First-principles data

Q: What does DFT-r2SCAN give for Ag2Al2La [I4/mmm, No. 139]?
A: The formation energy from the elements is -0.38 eV atom⁻¹.

Task: estimate the MS0 result for F2Fe2OPb2S2 [I4/mmm, No. 139] (P = 2 GPa).
Answer: density of states N(E) averaged over approximately EF ± 0.2 eV 0.248 states/eV per atom, electron spin polarization in an energy window around EF 33.92 % and maximum spin magnetic moment on a single atom 3.469 Bohr magnetons

Q: What does SCAN+rVV10 give for LaAgCdP2 [P3m1]?
A: The hole effective mass (harmonic mean over directions) is 0.268 m₀.

Q: What does SCAN give for AlTi2W [P4/mmm, No. 123]?
A: The density of states N(E) averaged over approximately EF ± 0.4 eV is 0.628 states/eV per atom.

Task: estimate the r2SCAN+D3(BJ)-ATM result for Hf2Te6Ti [P-3m1, No. 164] ((0001)-plane biaxial strain: -1%).
Answer: density of states N(E) averaged over approximately EF ± 0.2 eV 0.301 states/eV per atom, strain-induced change in total energy 1.942 meV atom⁻¹ and mean biaxial stress (tension positive) -1.024 GPa

Q: What does DFT-PBEsol give for Ca2MgTe3 [P-3m1, No. 164]?
A: The static k value is 14.9.

Task: estimate the SCAN0 result for orthorhombic CKN [Pmmn, No. 59] ([001]–[100] shear strain: +2.25%).
Answer: computed smallest direct gap 8.200 eV

Task: estimate the SevenNet-l3i5 (machine-learned potential) result for F6In2Pd [Fm-3m, No. 225].
Answer: mean atomic volume 15.7 Å^3/atom

Q: What does rVV10 give for ordered Nb2Te0.25Se0.75 [I4mm, No. 107]?
A: The computed bandgap energy is 0.00 eV.

Task: estimate the DFT-PBEsol result for CdCu2S2Se2Ti [Fmm2, No. 42].
Answer: formation energy from the elements -0.63 eV atom⁻¹

Q: What does PET-MAD-S 1.6+D3(BJ) (machine-learned potential) give for AtLaSe [R-3m, No. 166]?
A: The mean atomic volume is 38.5 Å^3/atom.

Task: estimate the DFT-PBEsol result for Cu3NiSc4 [P4/mmm, No. 123].
Answer: mean atomic volume 16.2 Å^3/atom

Q: What does DFT-PBEsol give for Ti2Zn [P6_3/mmc, No. 194]?
A: The compression modulus is 122 GPa.

Q: What does DFT-PBEsol give for ordered MnHgSe0.5Te1.5 [P3m1, No. 156] (remark: not the ground state)?
A: The magnetic moment per atom is 1.23 Bohr magnetons per atom.

Task: estimate the PET-OMat-S (machine-learned potential) result for Zn3Al [P63/mmc].
Answer: mean atomic volume 15.7 Å^3/atom

Q: What does AM05 give for ClSbSr2 [R-3m, No. 166]?
A: The lowest zone-centre optic mode frequency (negative when imaginary) is 71.99 cm-1.

Q: What does DFT-r2SCAN give for AgS2SeSrY [Cmcm, No. 63]?
A: The lowest zone-centre optic mode frequency (negative when imaginary) is 34.25 cm-1.

Q: What does r2SCAN+rVV10 give for ordered Hg0.4Zn0.6S0.8Se0.2 [Imm2, No. 44]?
A: The hole effective mass (harmonic mean over directions) is 0.277 m₀.

Q: What does DFT-r2SCAN give for F8OW2 [C2/m, No. 12] (+3.6% (001) biaxial strain, out-of-plane dimension fixed)?
A: The computed bandgap energy is 0.21 eV.

Task: estimate the DFT-r2SCAN result for IrMo2Rh [P4/mmm, No. 123].
Answer: lowest zone-centre optic mode frequency (negative when imaginary) 115.9 cm-1

Q: What does DFT-r2SCAN give for GaLi2Te4Y [I-4, No. 82]?
A: The ρ_calc is 4.206 g/cm^3, the average nearest-neighbor distance is 2.720 Å, the lattice parameter a is 6.497 Å, the lattice parameter c is 12.78 Å and the mean distance d_avg of the 4 nearest atoms from the Y site is 2.951 Å.

Task: estimate the DFT-r2SCAN result for Au2In [I4/mmm] (on the lattice of Au2Al).
Answer: density of states N(E) averaged over approximately EF ± 0.2 eV 0.223 states/eV per atom and mean carrier speed at the Fermi energy 13.10 10⁵ m/s

Q: What does DFT (LDA) give for AuFRaS [P4/nmm, No. 129]?
A: The formation energy from the elements is -1.97 eV atom⁻¹.

Task: estimate the DFT-PBEsol result for ordered AlP0.25As0.5Sb0.25 [P-4m2, No. 115].
Answer: formation energy from the elements -0.36 eV atom⁻¹

Q: What does DFT-PBEsol give for ordered Ga0.2Al0.8As0.8Sb0.2 [I-4m2, No. 119]?
A: The lowest zone-centre optic mode frequency (negative when imaginary) is 55.82 cm-1.

Task: estimate the DFT-r2SCAN result for AgCa2GaRh [Imm2, No. 44].
Answer: ρ_calc 5.437 g/cm^3, average nearest-neighbor distance 2.755 Å, lattice parameter a 4.269 Å, lattice constant b 9.014 Å, lattice parameter c 5.724 Å and mean distance d_avg of the 10 nearest atoms from the Ag site 2.978 Å

Task: estimate the DFT (LDA) result for BiFTe [P3m1, No. 156] ([11-20] axis strained uniaxially by +0.8%) (remark: doubtful: it relaxed to a cell whose proportions differ from the given one's by over 8%; without LO-TO splitting).
Answer: highest Γ-point phonon frequency 192 cm-1

Task: estimate the PBEsol+SOC result for MnO4Pt [P-1, No. 2].
Answer: magnetic moment per atom 0.00 Bohr magnetons per atom

Task: estimate the MACE-MPA-0 (machine-learned potential) result for Mo2NbTa2W [Cmmm, No. 65].
Answer: compression modulus 273 GPa

Task: estimate the DFT-HSE06 result for AlLu [Pm-3m, No. 221] ([001] axis strained uniaxially by +0.8%).
Answer: mean atomic volume 21.8 Å^3/atom

Q: What does DFT-HSE06 give for Ni6Si4Zr [P-6m2, No. 187]?
A: The density of states N(E) averaged over approximately EF ± 0.4 eV is 0.346 states/eV per atom.

Task: estimate the DFT-r2SCAN result for RbNaHgF6 [P312] (remark: doubtful: two programs disagree under PBEsol).
Answer: lowest zone-centre optic mode frequency (negative when imaginary) -108.0 cm-1